First-principles data

According to r²SCAN0, neutral O_i in CoHfO8Sr4 in Cmmm, No. 65 (supercell size: 28 atoms) has a computed largest energy gap near the Fermi level of 3.295 eV, a computed electronic gap between occupied and empty levels of 3.295 eV, a total spin moment m_s of the cell of 2 μB and a largest atomic spin magnetic moment of 1.158 μB.
According to DFT-LDA, MgZn2S2Se in Cm has a computed largest energy gap near the Fermi level of 2.083 eV and a computed electronic gap between occupied and empty levels of 2.083 eV.
At the DD-r²SCANH level, barium nitride hydride in P-3m1, No. 164 shows a computed largest energy gap near the Fermi level of 2.631 eV and a computed electronic gap between occupied and empty levels of 2.631 eV.
According to DD-RSH-CAM, Al_Zn in B2BaO6Zn2 in P-1, No. 2 (1 in every 6 substituted) has a computed largest energy gap near the Fermi level of 3.424 eV, a computed electronic gap between occupied and empty levels of 2.956 eV, a total spin moment m_s of the cell of 1 μB and a largest atomic spin magnetic moment of 0.233 μB.
According to DD-r²SCANH, Lu_Ba (8-fold site) in tribarium silicate in I4/mcm, No. 140 (1 in every 12 substituted) has a computed largest energy gap near the Fermi level of 3.295 eV, a computed electronic gap between occupied and empty levels of 2.284 eV, a total spin moment m_s of the cell of 1 μB and a largest atomic spin magnetic moment of 0.255 μB.
According to HSE06+D3(BJ), Cr substituting for Ga in β-GaS in P63/mmc (1 in 16) has a computed largest energy gap near the Fermi level of 0.608 eV, a computed electronic gap between occupied and empty levels of 0.000 eV, a total spin moment m_s of the cell of 3 μB and a largest atomic spin magnetic moment of 3.320 μB. Measurements on undoped GaS (P63/mmc) find a band gap of 2.5 eV.
At the DFT (PBEsol) level, neutral He_i in Li9NS3 in Pm-3m, No. 221 (supercell size: 52 atoms) shows a computed largest energy gap near the Fermi level of 2.340 eV and a computed electronic gap between occupied and empty levels of 2.340 eV.
At the MS-B86bl level, neutral V_S (site 2 of 3) in S5SeZn6 in C222, No. 21 (supercell size: 24 atoms) shows a computed largest energy gap near the Fermi level of 2.031 eV and a computed electronic gap between occupied and empty levels of 2.031 eV.